At the GFN1-xTB (tight binding) level, 21R-carborundum (R3m, No. 160) (ε<sub>biax</sub> = +3.6% in the (0001) plane, all other strains zero) shows a hole effective mass m<sub>h</sub>* harmonically averaged over directions of 0.760 m_e. As measured, unstrained SiC (phase not stated) has a hole mass of 1 m_e (mean value).

According to PBE+D3, rhombohedral Al<sub>3</sub>LuO<sub>6</sub> (R3, No. 146) has a hole effective mass m<sub>h</sub>* harmonically averaged over directions of 2.304 m_e.

At the rev-vdW-DF2 level, monoclinic ZnSnO<sub>2</sub> (Cm, No. 8) (remark: doubtful) shows a hole effective mass m<sub>h</sub>* harmonically averaged over directions of 1.714 m_e.

At the DFT (PBEsol) level, Mg5Cd2O7 (C2/m) shows a hole effective mass m<sub>h</sub>* harmonically averaged over directions of 1.477 m_e.

At the PBE+D3(BJ) level, In4TeSeS2 (R3m) (+1.12% shear strain between [1-100] and [0001]) (remark: doubtful: the gap is so narrow that the bands may be inverted) shows a hole effective mass m<sub>h</sub>* harmonically averaged over directions of 0.513 m_e.

According to DFT (PBE), Ba2SrTi3O9 (Amm2) (-1.5% biaxial strain in the (001) plane) has a hole effective mass m<sub>h</sub>* harmonically averaged over directions of 1.239 m_e.

At the DFT (PBEsol) level, rhombohedral AlGa<sub>2</sub>InS<sub>6</sub> (R3, No. 146) shows a hole effective mass m<sub>h</sub>* harmonically averaged over directions of 0.609 m_e.

At the DFT (PBEsol) level, Ag3VO4 (P-1) (+1% biaxial strain in the (001) plane) (remark: doubtful: it relaxed to a cell whose proportions differ from the given one's by over 8%) shows a hole effective mass m<sub>h</sub>* harmonically averaged over directions of 1.101 m_e, an elastic strain energy of 0.282 meV/atom and a mean in-plane stress (negative in compression) of 0.533 GPa.

At the DFT (PBEsol) level, orthorhombic NbTa<sub>3</sub>O<sub>10</sub> (Pmm2, No. 25) (+1% (001) biaxial strain) shows a hole effective mass m<sub>h</sub>* harmonically averaged over directions of 1.746 m_e.

At the GLLB-SC level, orthorhombic Zr<sub>2</sub>PbBaO<sub>6</sub> (Amm2, No. 38) (-2% (100) biaxial strain) (remark: doubtful) shows a hole effective mass m<sub>h</sub>* harmonically averaged over directions of 1.099 m_e.

At the AM05 level, cubic perovskite barium zirconium oxide (remark: doubtful) shows a hole effective mass m<sub>h</sub>* harmonically averaged over directions of 1.191 m_e.

At the LAK level, rhombohedral Al<sub>2</sub>AsSb (R3m, No. 160) shows a hole effective mass m<sub>h</sub>* harmonically averaged over directions of 0.234 m_e.

According to DFT (PBEsol), tetragonal ZnBa<sub>2</sub>N<sub>2</sub> (I4/mmm, No. 139) (-1% (100) biaxial strain) (remark: doubtful) has a hole effective mass m<sub>h</sub>* harmonically averaged over directions of 0.666 m_e.

According to DFT (PBEsol), tetragonal ZrAl<sub>2</sub>CaO<sub>6</sub> (P4/mmm, No. 123) (remark: doubtful) has a hole effective mass m<sub>h</sub>* harmonically averaged over directions of 0.766 m_e.

At the DFT (r2SCAN) level, trigonal Sc<sub>2</sub>LuLaO<sub>6</sub> (P-3m1, No. 164) (+0.5% (0001) biaxial strain) shows a hole effective mass m<sub>h</sub>* harmonically averaged over directions of 2.049 m_e, an elastic strain energy of 0.400 meV/atom and a mean in-plane stress (negative in compression) of 1.213 GPa.

According to DFT-LDA, trigonal Al<sub>2</sub>TeSe (P3m1, No. 156) has a hole effective mass m<sub>h</sub>* harmonically averaged over directions of 0.298 m_e.

According to DFT (r2SCAN), GeCO4 (C2) (on the lattice of SiCO4) (remark: doubtful) has a hole effective mass m<sub>h</sub>* harmonically averaged over directions of 2.931 m_e.

At the DFT (PBEsol) level, monoclinic GaInO<sub>3</sub> (Cm, No. 8) (ε_[010] = +1%, uniaxial) shows a hole effective mass m<sub>h</sub>* harmonically averaged over directions of 1.911 m_e, an elastic strain energy of 0.777 meV/atom and a uniaxial normal stress (compression negative) of 2.090 GPa.

At the DFT (PBEsol) level, monoclinic Al<sub>4</sub>Sb<sub>3</sub>Bi (Cm, No. 8) shows a hole effective mass m<sub>h</sub>* harmonically averaged over directions of 0.154 m_e.

At the revPBE level, tetragonal YTaO<sub>4</sub> (yttrium orthotantalate) (P-4m2, No. 115) (remark: doubtful) shows a hole effective mass m<sub>h</sub>* harmonically averaged over directions of 1.343 m_e.

According to DFT (PBE), orthorhombic GeSi<sub>3</sub>O<sub>8</sub> (Pmmm, No. 47) has a hole effective mass m<sub>h</sub>* harmonically averaged over directions of 1.323 m_e.

At the DFT (PBEsol) level, HfSi2C3 (P3m1) shows a hole effective mass m<sub>h</sub>* harmonically averaged over directions of 0.614 m_e.

At the DFT (PBE) level, tetragonal Ti<sub>2</sub>HfSr<sub>3</sub>O<sub>9</sub> (P4/mmm, No. 123) (remark: doubtful) shows a hole effective mass m<sub>h</sub>* harmonically averaged over directions of 1.671 m_e.

At the GLLB-SC level, monoclinic Mg<sub>3</sub>PbSe<sub>2</sub>Te<sub>2</sub> (Cm, No. 8) shows a hole effective mass m<sub>h</sub>* harmonically averaged over directions of 0.728 m_e.